Compound & Theory & Remark & Result \\
\hline
cubic GaAs(111)B with a rhombohedral La2GeI2(0001) overlayer & r²SCAN+rVV10 & - & interfacial work of separation 0.204 J/m^2; minimum interfacial distance 2.95 Å; potential step due to the interface dipole -0.439 eV \\
tetragonal Ir3Si(110) with a fcc Al(110) overlayer & r²SCAN+rVV10 & - & interfacial work of separation 5.61 J/m^2; minimum interfacial distance 2.34 Å; V_CPD -1.18 eV \\
Pbca ZnSb(010) on Im-3 IrAs3(110) & r²SCAN+rVV10 & - & interfacial work of separation 1.49 J/m^2; minimum interfacial distance 2.33 Å; potential step due to the interface dipole -0.0969 eV \\
fcc Pt(111) with a WC-type ZrTe(10-11) overlayer & r²SCAN+rVV10 & - & interfacial work of separation 3.83 J/m^2; minimum interfacial distance 2.53 Å; V_CPD -2.65 eV \\
Rh(111) deposited on NaTaO3(001) & r²SCAN+rVV10 & this method failed a lab check: a work of adhesion's change between two substrates & interfacial work of separation 1.16 J/m^2; work of adhesion (capped at twice the metal surface energy) 1.16 J/m^2; Young–Dupré contact angle 125 degrees \\
Fm-3m Mg2Ge(111) on I-42d CuAlS2(110) & r²SCAN+rVV10 & - & interfacial work of separation 0.779 J/m^2; minimum interfacial distance 2.39 Å; potential step due to the interface dipole -1.40 eV \\
Pt(001) deposited on La2SiO5(100) & r²SCAN+rVV10 & this method failed a lab check: a work of adhesion's change between two substrates & interfacial work of separation 1.23 J/m^2; work of adhesion (capped at twice the metal surface energy) 1.23 J/m^2; Young–Dupré contact angle 120 degrees \\
P42/nmc ZrO2(001) on F-43m ZnSe(100) & r²SCAN+rVV10 & - & interfacial work of separation 0.431 J/m^2; minimum interfacial distance 2.04 Å; potential step due to the interface dipole -0.787 eV \\
tetragonal TiAl3(101) with a body-centered tetragonal In(001) overlayer, fit 4 & r²SCAN+rVV10 & - & interfacial work of separation 2.24 J/m^2; minimum interfacial distance 2.76 Å; V_CPD -0.350 eV \\
CsCl-type TbZn(111) with a hexagonal Pd2Si(0001) overlayer, fit 2 & r²SCAN+rVV10 & - & interfacial work of separation 3.40 J/m^2; minimum interfacial distance 2.40 Å; V_CPD 2.11 eV \\
enargite Cu3AsS4(010) with an α-ThSiO4(100) overlayer & r²SCAN+rVV10 & - & interfacial work of separation 0.916 J/m^2; minimum interfacial distance 2.03 Å; potential step due to the interface dipole -0.329 eV \\
P63/mmc NbSe2(0001) on Fm-3m TiN(100) & r²SCAN+rVV10 & - & interfacial work of separation 1.50 J/m^2; minimum interfacial distance 2.68 Å; V_CPD 2.93 eV \\